{"compound": "KCd2Hg2As3", "space_group": "R-3m", "method": "DFT (r2SCAN)", "E_form [eV atom⁻¹]": -0.23}
{"compound": "Mg6SnO8", "space_group": "Fm-3m", "system": "-0.75% biaxial strain in the (001) plane", "method": "MS0", "theoretical minimum direct band gap [eV]": 4.521}
{"compound": "Cd5Hg3Se6Te2", "space_group": "R3m", "method": "MACE-MPA-0 (machine-learned potential)", "E_form [eV atom⁻¹]": -0.44}
{"compound": "SbGaO3", "space_group": "P4mm", "method": "DFT-LDA", "direction-averaged hole mass mh (harmonic mean) [m_0]": 0.561}
{"compound": "NiCo2HfO6", "space_group": "R3", "system": "+1.6% biaxial strain in the (0001) plane", "method": "HISS", "electron band mass [m_0]": 1.29}
{"compound": "PtSn2Nb2S10", "space_group": "P-3m1", "system": "at 6 GPa", "method": "rev-vdW-DF2", "theoretical Eg [eV]": 0.00}
{"compound": "NbMnGaC", "space_group": "P-6m2", "method": "DFT (r2SCAN)", "total magnetic moment per atom [μB/atom]": 0.41}
{"compound": "MgSc4Al5", "space_group": "P4/mmm", "method": "DFT (PBEsol)", "cell volume per atom [A^3/atom]": 18.8}